{"formula": "a-In0.63Ga0.27Zn0.1O1.45", "xc": "r2SCAN+rVV10", "remark": "a learned potential made the glass", "constant-volume specific heat (harmonic approximation, 500 K) [J/g·K]": 0.458, "constant-volume specific heat (harmonic approximation, 600 K) [J/g·K]": 0.471}
{"formula": "a-Se0.7Ge0.2P0.1", "xc": "r2SCAN+rVV10", "remark": "a learned potential made the glass", "constant-volume specific heat (harmonic approximation, 100 K) [J/g·K]": 0.222, "constant-volume specific heat (harmonic approximation, 150 K) [J/g·K]": 0.270, "constant-volume specific heat (harmonic approximation, 200 K) [J/g·K]": 0.296, "constant-volume specific heat (harmonic approximation, 250 K) [J/g·K]": 0.311, "constant-volume specific heat (harmonic approximation, 300 K) [J/g·K]": 0.319, "constant-volume specific heat (harmonic approximation, 400 K) [J/g·K]": 0.329}
{"formula": "a-Ge47Sb19Se34", "xc": "r2SCAN+rVV10", "remark": "a learned potential made the glass", "constant-volume specific heat (harmonic approximation, 100 K) [J/g·K]": 0.209, "constant-volume specific heat (harmonic approximation, 150 K) [J/g·K]": 0.248, "constant-volume specific heat (harmonic approximation, 200 K) [J/g·K]": 0.267, "constant-volume specific heat (harmonic approximation, 250 K) [J/g·K]": 0.277, "constant-volume specific heat (harmonic approximation, 300 K) [J/g·K]": 0.283, "constant-volume specific heat (harmonic approximation, 400 K) [J/g·K]": 0.289}
{"formula": "amorphous Ge30As5Se65", "xc": "r2SCAN+rVV10", "remark": "a learned potential made the glass", "constant-volume specific heat (harmonic approximation, 500 K) [J/g·K]": 0.317, "constant-volume specific heat (harmonic approximation, 600 K) [J/g·K]": 0.319}